First-principles data

crystal; symmetry; case; functional; result; experimental value
monoclinic Cu2Ga2Te3Se; C2; -; r2SCAN; "mass per unit volume 5.84 g/cm3; formation energy with respect to competing phases 12 meV per atom; E_coh per atom 3.24 eV per atom"; -
rhombohedral Li3Ir2Al3; R3m; -; r2SCAN; "mass per unit volume 7.54 g/cm3; formation energy with respect to competing phases -2 meV per atom; E_coh per atom 4.38 eV per atom; density of states at the Fermi level 0.31 per eV per atom"; -
triclinic LiMg6RhBe8Si16P32; P1; nonmagnetic calculation; r2SCAN; "mass per unit volume 2.48 g/cm3; E_coh per atom 4.01 eV per atom"; -
monoclinic Ca2CdTe3; Cc; -; r²SCAN+rVV10; "mass per unit volume 3.93 g/cm3; formation energy with respect to competing phases 244 meV per atom; E_coh per atom 3.42 eV per atom"; -
cubic Zr31VN32; Pm-3m; -; r2SCAN; "mass per unit volume 7.20 g/cm3; formation energy with respect to competing phases 22 meV per atom; E_coh per atom 7.14 eV per atom; density of states at the Fermi level 0.27 per eV per atom"; -
tetragonal YCo2Si2; I4/mmm; -; r2SCAN; "mass per unit volume 6.05 g/cm3; formation energy with respect to competing phases -96 meV per atom; E_coh per atom 5.34 eV per atom; density of states at the Fermi level 0.42 per eV per atom"; -
rhombohedral MoF3; R-3c; -; r²SCAN+rVV10; "mass per unit volume 4.72 g/cm3; formation energy with respect to competing phases -116 meV per atom; E_coh per atom 4.77 eV per atom"; density 4.64 g/cm³
triclinic Ba2CuZr3F20; P1; -; r2SCAN; "mass per unit volume 4.26 g/cm3; formation energy with respect to competing phases 39 meV per atom; E_coh per atom 5.20 eV per atom"; -
tetragonal YTaGeH; P4/nmm; -; r²SCAN+rVV10; "mass per unit volume 8.95 g/cm3; E_coh per atom 5.53 eV per atom; density of states at the Fermi level 0.174 per eV per atom"; -
epsilon-TaN; P-62m; -; revTPSS; "mass per unit volume 14.30 g/cm3; density of states at the Fermi level 0.09 per eV per atom"; density 13800 kg/m³, or 13.8 g/cm³ (ε, hexagonal)
tetragonal KScSe4; P4/nbm; -; r²SCAN+rVV10; "mass per unit volume 4.49 g/cm3; formation energy with respect to competing phases 29 meV per atom; E_coh per atom 3.88 eV per atom"; -
orthorhombic TaIrZn; Cmcm; -; r2SCAN; "mass per unit volume 15.49 g/cm3; formation energy with respect to competing phases -7 meV per atom; E_coh per atom 6.02 eV per atom; density of states at the Fermi level 0.41 per eV per atom"; -
tetragonal AcAu2Cd4; P4_2/mnm; -; r2SCAN; "mass per unit volume 10.88 g/cm3; formation energy with respect to competing phases -5 meV per atom; E_coh per atom 2.57 eV per atom; density of states at the Fermi level 0.33 per eV per atom"; -
orthorhombic CuZn3InS5; C222_1; -; r²SCAN+rVV10; "mass per unit volume 4.45 g/cm3; formation energy with respect to competing phases 4 meV per atom; E_coh per atom 3.55 eV per atom"; -
InAsTe; Pnma; -; vdW-DF3-opt2; "mass per unit volume 5.86 g/cm3; formation energy with respect to competing phases 59 meV per atom"; InAsTe (cubic): density 6.1 g/cm³ (calculated from lattice parameter, X-ray diffraction)
cubic TiV4W; F-43m; -; r2SCAN; "mass per unit volume 8.44 g/cm3; formation energy with respect to competing phases 20 meV per atom; E_coh per atom 5.24 eV per atom; density of states at the Fermi level 1.68 per eV per atom"; -
monoclinic Pr2C2S; C2/c; -; r²SCAN+rVV10; "mass per unit volume 5.67 g/cm3; formation energy with respect to competing phases -22 meV per atom; density of states at the Fermi level 0.26 per eV per atom"; -
tetragonal Sc5PSe4; I4/m; -; r²SCAN+rVV10; "mass per unit volume 4.76 g/cm3; formation energy with respect to competing phases 13 meV per atom; E_coh per atom 5.40 eV per atom; density of states at the Fermi level 0.52 per eV per atom"; -
NiWO4; P2/c; -; r²SCAN+U+rVV10; "mass per unit volume 7.99 g/cm3; formation energy with respect to competing phases -73 meV per atom"; -
MgZnSnO4; P4122; -; r2SCAN; "mass per unit volume 5.64 g/cm3; formation energy with respect to competing phases -16 meV per atom; E_coh per atom 4.68 eV per atom"; -
triclinic Ti16Ge8Si24C; P1; nonmagnetic calculation; r2SCAN; "mass per unit volume 4.86 g/cm3; E_coh per atom 5.02 eV per atom; density of states at the Fermi level 0.311 per eV per atom"; -
orthorhombic TiMo2Si6; C222; -; r2SCAN; "mass per unit volume 5.58 g/cm3; formation energy with respect to competing phases 26 meV per atom; E_coh per atom 5.35 eV per atom; density of states at the Fermi level 0.33 per eV per atom"; -
orthorhombic BaIn2Sb4; Pnma; -; r²SCAN+rVV10; "mass per unit volume 6.20 g/cm3; formation energy with respect to competing phases 3 meV per atom; E_coh per atom 3.15 eV per atom"; density 6.327 g/cm³ (orthorhombic, calculated from lattice parameters)
Ba2PtGa; Amm2; -; r²SCAN+rVV10; "mass per unit volume 7.05 g/cm3; formation energy with respect to competing phases 44 meV per atom; E_coh per atom 4.07 eV per atom; density of states at the Fermi level 0.91 per eV per atom"; -